First-principles data

compound & symmetry & functional & shear modulus [GPa] & Young's modulus [GPa] \\
\hline
HoCs₂F₅ & Pnma & r2SCAN+rVV10 & 17 & 46 \\
Al₄W₃Ge₂ & C2 & r²SCAN & 108 & 272 \\